Calculated properties

HISS gives stannite-type CZTSe (biaxially strained by +2% in the (110) plane) a computed band gap of 1.1 eV. Experimentally, unstrained Cu2ZnSnSe4 (I-4) has a band gap of 1.04 eV.
LDA gives CaPbCl4 (space group P4/mmm) a static dielectric constant of 14.
PBEsol predicts that Rh2In2Sn (space group P-3m1) (+3% biaxial strain in the (0001) plane, other dimensions held) has a density of states within about 0.2 eV of the Fermi level of 0.511 states/eV per atom, an energy relative to the unstrained cell of 30.37 meV/atom and a mean in-plane stress, positive in tension of 7.867 GPa.
r²SCAN gives Ti2Ge5C7 (space group R3m) (biaxially strained by +1.2% in the (0001) plane) a strain normal to the (0001) plane of -0.516 %.
r²SCAN predicts that Ag2HgGeTe4 (space group I-4) (biaxially strained by +1.5% in the (001) plane) has a lattice constant a of 6.518 Å, a lattice constant c of 12.28 Å, a density of 6.365 g/cm³, a mean distance to the nearest neighbour of 2.700 Å, a shortest distance from Ge to its first shell of neighbours of 2.629 Å and a longest distance from Ge to its first shell of neighbours of 2.629 Å.
rev-vdW-DF2 predicts that SrSn2N2 (space group R-3m) has an elastic constant C13 of 27.37 GPa, an elastic constant C33 of 28.72 GPa, an elastic constant C44 of 24.00 GPa and a Poisson's ratio (Hill average) of 0.237.
HSE06@PBE gives ZnSiN2 (space group R-3m) (+1.6% uniaxial strain along [0001]) a computed band gap of 3.6 eV.
r²SCAN predicts that ordered Ga0.75In0.25As0.25Sb0.5P0.25 (space group Pm) (remark: doubtful) has a hole mass (harmonic mean over directions) of 0.072 m_e.
N12 predicts that HfTiVSi6 (space group Cm) has a volume of 14 Å³ per atom.
RPA@r²SCAN gives YScCdAg (space group F-43m) a formation energy of -0.3 eV per atom.
HSE06 gives CaIn2PbIBr5 (space group P1) a longitudinal speed of sound in a polycrystal of 2.340 km/s, a transverse speed of sound in a polycrystal of 1.145 km/s and an elastic Debye temperature of 113.0 K.
PET-OMat-S+D3(BJ) (machine-learned potential) predicts that ordered Ga0.625Al0.375Te0.125Se0.875 (space group P3m1) has a volume of 25 Å³ per atom.
r²SCAN+SOC gives ordered Mg3In0.5Al0.5 (space group P4/mmm) a volume of 21 Å³ per atom.
LDA predicts that SrRu2As2 (space group I4/mmm) has a density of states within about 0.2 eV of the Fermi level of 0.323 states/eV per atom.
rigid-ion Morse (force field) predicts that CaMgO2 (space group P4/nmm) has a volume of 13 Å³ per atom.
PBEsol predicts that titanium(IV) nitride (space group Pnma) (remark: doubtful: differences from other cells or methods may come from unequal k-meshes, smearings or other settings; without LO-TO splitting) has a highest zone-center phonon of 788 cm⁻¹.